Simulation summary

[r²SCAN+rVV10] Au1 Cs1 Pu1 S3 (Cmcm): magnetization M = 0.67 μ_B/atom